First-principles data

r²SCAN+rVV10 run on rhombohedral tin arsenide Sn4As3 (R-3m), (10-11)-oriented surface, As termination above Sn, Sn, As and Sn finished: work function φ = 4.54 eV
DFT-r2SCAN run on monoclinic strontium lanthanum nitride Sr3La2N4 (C2/m), (101)-oriented surface, N (out of SrLaN2) termination above SrLa (out of SrLaN2) and SrLaN2 finished: work function φ = 2.33 eV
DFT-r2SCAN run on MoSi2-type Ti2Zn, (103)-oriented surface, Ti2Zn termination above Ti2Zn finished: work function φ = 4.41 eV
r²SCAN+rVV10 run on orthorhombic Cu2GeTe3 (Imm2), (011)-oriented surface, half a layer of Cu termination above Te finished: work function φ = 4.58 eV
DFT-r2SCAN run on orthorhombic La-Mg-Ni compound LaMg2Ni (Cmcm), (001)-oriented surface, Mg termination above LaNi finished: work function φ = 3.34 eV
DFT-r2SCAN run on orthorhombic Y-Zr-Ir compound YZr3Ir2 (Pmc21), (001)-oriented surface, Y termination above Zr finished: work function φ = 2.91 eV
DFT-r2SCAN run on hexagonal iron gallium boride Fe6Ga2B (P-62m), (0001)-oriented surface, Fe3B termination above Fe3Ga2 finished: work function φ = 3.66 eV
DFT-r2SCAN run on skutterudite BaRu4Sb12, (211)-oriented surface, Sb termination above BaRu2 finished: work function φ = 3.79 eV
DFT-r2SCAN run on tetragonal Mg-Hf-Rh compound Mg3HfRh4 (P4/mmm), (100)-oriented surface, Mg2Rh2 termination above MgHfRh2 finished: work function φ = 4.12 eV
DFT-r2SCAN run on orthorhombic Pr6N3S4Br (Pnma), (103)-oriented surface, Br (out of SBr) termination above PrS, PrBr, S, S (out of SBr) and S finished: work function φ = 4.07 eV
DFT-r2SCAN run on monoclinic scandium ruthenium carbide Sc3RuC4 (C2/m), (100)-oriented surface, Sc termination above 2 C finished: work function φ = 2.20 eV
DFT-r2SCAN run on orthorhombic Y3SiS2 (Immm), (011)-oriented surface, Y termination above Si finished: work function φ = 2.84 eV
DFT-r2SCAN run on cubic Y-Ru-Zn compound YRu2Zn20 (Fd-3m), (110)-oriented surface, 4.5 Zn (out of 5 Zn) termination above 2 Zn finished: work function φ = 4.29 eV
DFT-r2SCAN run on YCu2Ge2 (I4/mmm), (101) surface, ending in half a plane of Y over Cu finished: work function φ = 3.25 eV
DFT-r2SCAN run on Sr4Ir6O19 (I23), (110) surface, ending in O (out of SrO2) over Ir finished: work function φ = 5.17 eV
DFT-r2SCAN run on rhombohedral iron cobalt silicide Fe3CoSi4 (R3), (01-12)-oriented surface, half a layer of Si termination above Si, FeSi and Fe finished: work function φ = 4.84 eV
DFT-r2SCAN run on tetragonal yttrium iron cobalt silicide Y2FeCoSi2 (P-4m2), (103)-oriented surface, Si termination above Y, Fe (out of YFe) and Si finished: work function φ = 3.32 eV
DFT-r2SCAN run on orthorhombic Y-Rh-Pd compound Y4RhPd3 (Pmm2), (001)-oriented surface, Y termination above Pd finished: work function φ = 3.05 eV
DFT-r2SCAN run on tetragonal nickel indium phosphide Ni5InP (P4/mmm), (101)-oriented surface, half a layer of Ni termination above Ni and Ni finished: work function φ = 4.30 eV
DFT-r2SCAN run on tetragonal barium rhodium oxide Ba2RhO4 (I4/mmm), (101)-oriented surface, half a layer of O termination above Ba finished: work function φ = 3.01 eV
DFT-r2SCAN run on tetragonal zirconium phosphide Zr3P (P42/n), (100)-oriented surface, Zr termination above P finished: work function φ = 3.34 eV
DFT-r2SCAN run on hexagonal lutetium cobalt boride LuCo3B2 (P6/mmm), (0001)-oriented surface, LuB2 termination above 3 Co finished: work function φ = 3.35 eV
DFT-r2SCAN run on monoclinic strontium niobium selenide SrNb5Se8 (C2/m), (100)-oriented surface, 0.5 Se (out of 2 Se) termination above SrNb, 2 Se and Nb finished: work function φ = 3.45 eV
DFT-r2SCAN run on La2RuPd3Ge4 (P-4m2), (001) surface, ending in half a plane of La over Pd finished: work function φ = 2.04 eV